DFT results

compound, system, theory, remark, total barrier to moving the same area of domain wall with no defect present [eV]
substitutional Si on the Ga site at the 180° domain wall lying in the (21-30) plane of wurtzite GaN, "IDB*-type boundary kinked every 2½ cells, advancing by displacement of its kinks, defect in the +1 charge state, 87 Å² of wall per defect", r²SCAN on r²SCAN+rVV10 geometries, not checked against measurements, 1.135
a vacancy of N at the 180° domain wall on (21-30) in wurtzite GaN, "an IDB* with a kink every 2½ cells, whose step moves those kinks, charge +1, one defect per 87 Å² of wall", LDA on r²SCAN+rVV10 geometries, not checked against measurements, 1.146
aluminum substituted on the hafnium site at the 180° domain wall on (010) in ferroelectric Pca2_1 Hf0.5Zr0.5O2, "Pbca-like wall with tetragonal mode reversed and polar layers in registry, layered cation order along c, q = -1, defect at (0, 0, 0) in the nonpolar parent cell, one defect per 53 Å² of wall, wall motion with O passing through the cation plane", HSE06 on r²SCAN+rVV10 geometries, not checked against measurements, 0.849
Sc-for-Al and O-for-N co-substitution pair at the (11-20) 180° domain wall of wurtzite-structure AlN, "armchair-type inversion boundary, defect complex of charge +1 at fractional coordinates (0.333, 0.667, 0) and (-0.333, 0.333, 0) of the nonpolar parent phase, one per 107 Å² of wall, flat-wall motion imposed", r²SCAN on r²SCAN+rVV10 geometries, not checked against measurements, 2.048
vacancy of oxygen at the 180-degree domain wall on (100) in polar orthorhombic (Pca21) Hf0.5Zr0.5O2, "with the tetragonal pattern reversed and the polar layers in register, cations ordered in planes that alternate along c, charge 0, defect at (0.25, 0.75, 0.25) of the non-polar parent's cell, 3-fold O site, one defect per 51 Å² of wall, wall moving with oxygen crossing the cation plane", LDA on r²SCAN+rVV10 geometries, not checked against measurements, 0.138
substitutional Si on the Al site at the 180° domain wall lying in the (10-10) plane of wurtzite AlN, "-2% in-plane (0001) biaxial strain, zigzag inversion domain wall IDB*, charge +1, wall coverage of one defect per 92 Å², sideways motion with the wall held flat", HSE06 on r²SCAN+rVV10 geometries, not checked against measurements, 3.769
vacancy of oxygen at the 180-degree domain wall on (010) in polar orthorhombic (Pca21) HfO2, "locally Pbca wall with tetragonal-mode reversal but no polar-layer shift, moving with O going through the metal plane, one q = +1 defect per 53 Å² of wall, located at (0.25, 0.25, 0.25) in the non-polar parent cell, 4-fold O site", PBEsol on r²SCAN+rVV10 geometries, not checked against measurements, 0.806
gadolinium substituted on the hafnium site at the 180° domain wall on (010) in ferroelectric Pca2_1 HfO2, "tetragonal motif maintained across the boundary, polar layers not offset, defect with charge -1 at (0, 0, 0) in the paraelectric parent cell, 53 Å² of boundary per defect, boundary motion via O ions shifting inside their own cation tetrahedra", r²SCAN+rVV10, not checked against measurements, 0.264
aluminum substituted on the hafnium site at the 180° domain wall on (010) in ferroelectric Pca2_1 HfO2, "with the tetragonal pattern reversed and the polar layers in register, which is locally Pbca, at +1% biaxial strain across the polar axis, charge -1, defect at (0, 0, 0) of the non-polar parent's cell, one defect per 53 Å² of wall, wall moving with oxygen crossing the cation plane", r²SCAN+rVV10, not checked against measurements, 0.860
Nb_Ti at the 180° domain wall parallel to (100) in the tetragonal phase of PbTiO3, "biaxially clamped to SrTiO3 along a and b, defect charge state +1, located at (0.5, 0.5, 0.5) of the paraelectric parent cell, periodic wall area 65 Å² per defect, wall moved without bending", PBEsol on r²SCAN+rVV10 geometries, not checked against measurements, 0.317
lanthanum substituted on the hafnium site at the 180° domain wall on (010) in ferroelectric Pca2_1 HfO2, "tetragonal motif maintained across the boundary, polar layers not offset, defect with charge -1 at (0, 0, 0) in the paraelectric parent cell, 53 Å² of boundary per defect, boundary motion via O ions shifting inside their own cation tetrahedra", LDA on r²SCAN+rVV10 geometries, not checked against measurements, 0.191
(10-10) 180° domain wall decorated with a nitrogen vacancy in wurtzite AlN, "-2% in-plane (0001) biaxial strain, zigzag inversion domain wall IDB*, charge +1, wall coverage of one defect per 92 Å², sideways motion with the wall held flat", HSE06 on r²SCAN+rVV10 geometries, not checked against measurements, 3.769
substitutional Ge on the Al site at the 180° domain wall lying in the (11-20) plane of wurtzite AlN, "armchair inversion domain boundary, defect charge state +1, one defect per 107 Å² of wall area, wall kept planar as it moves", r²SCAN+rVV10, not checked against measurements, 2.042
Fe replacing a host Li atom at the 180° domain wall lying in the (11-20) plane of ferroelectric LiNbO3 (R3c), "Y domain wall, defect in charge state +2 at fractional (0.25, 0.25, 0.25) of the non-polar rhombohedral parent cell, 82 Å² of wall area per defect", PBEsol on r²SCAN+rVV10 geometries, not checked against measurements, 0.172
Al substituting for Zr paired with an O vacancy at the 180° domain wall on (010) in polar orthorhombic (Pca2₁) ZrO2, "same tetragonal distortion in both domains, no polar-layer offset, q = +1, complex at nonpolar parent coordinates (0, 0, 0) and (-0.25, -0.25, 0.25), 3-coordinate O site, 54 Å² of DW per complex, DW motion without O leaving its cation tetrahedron", r²SCAN+rVV10, not checked against measurements, 0.096
"AlN (wurtzite, V_Al + O_N pair at the 180° DW, wall plane (21-30))", "IDB* wall with one kink per 2.5 unit cells, moving by kink propagation, q = -2, defect sites (0.333, 0.667, 0) and (-0.333, 0.333, 0) in the non-polar parent cell, wall area per defect 82 Å²", r²SCAN+rVV10, not checked against measurements, 1.025
Al_Ti at the 180° domain wall parallel to (100) in the tetragonal phase of BaTiO3, "biaxially clamped to SrTiO3 along a and b, defect charge state -1, located at (0.5, 0.5, 0.5) of the paraelectric parent cell, periodic wall area 65 Å² per defect, wall moved without bending", r²SCAN on r²SCAN+rVV10 geometries, not checked against measurements, 0.312
Ca replacing a host Li atom at the 180° domain wall lying in the (11-20) plane of ferroelectric LiNbO3 (R3c), "Y domain wall, defect in charge state +1 at fractional (0.25, 0.25, 0.25) of the non-polar rhombohedral parent cell, 82 Å² of wall area per defect", r²SCAN on r²SCAN+rVV10 geometries, not checked against measurements, 0.214
"(Sc_Al, V_N) defect pair at the 180° domain wall parallel to (10-10) in hexagonal wurtzite AlN", "inversion domain boundary of zigzag IDB* type, charge state +1, defect occupying (0.333, 0.667, 0) and (0.667, 0.333, 0) in paraelectric-cell coordinates, wall area per defect 93 Å², wall advancing as a flat plane", r²SCAN+rVV10, not checked against measurements, 3.109
Na_Pb at the 180° domain wall parallel to (100) in the tetragonal phase of PbTiO3, "biaxially clamped to SrTiO3 along a and b, defect charge state -1, located at (0, 0, 0) of the paraelectric parent cell, periodic wall area 65 Å² per defect, wall moved without bending", HSE06 on r²SCAN+rVV10 geometries, not checked against measurements; may not be converged with the cell's length, 0.402
a proton bound to O at the 180° domain wall on (11-20) in R3c LiNbO3, "the Y wall, charge +1, defect at (0.25, 0.625, 0.875) of the non-polar parent's rhombohedral cell, one defect per 82 Å² of wall", r²SCAN+rVV10, not checked against measurements, 0.212
fluorine substituted on the oxygen site at the 180° domain wall on (010) in ferroelectric Pca2_1 Hf0.5Zr0.5O2, "for a defect in the +1 charge state on the 4-fold oxygen site at (0.25, 0.25, 0.25) of the nonpolar parent cell, one per 53 Å² of wall, cation layers alternating along c, tetragonal distortion inverted, polar layers in registry, Pbca-like wall advancing as O moves through the cation plane", PBEsol on r²SCAN+rVV10 geometries, not checked against measurements, 0.729
Al in place of Zn at the 180° domain wall on (10-10) in wurtzite ZnO, "the zigzag inversion boundary IDB*, charge +1, one defect per 201 Å² of wall, wall moving held flat", HSE06 on r²SCAN+rVV10 geometries, not checked against measurements, 2.872
W in place of Hf at the 180° domain wall on (010) in polar orthorhombic (Pca21) Hf0.5Zr0.5O2, "with the tetragonal pattern kept and the polar layers in register, cations ordered in planes that alternate along c, charge +2, defect at (0, 0, 0) of the non-polar parent's cell, one defect per 53 Å² of wall, wall moving with oxygen staying in its cation tetrahedron", r²SCAN+rVV10, not checked against measurements, 0.141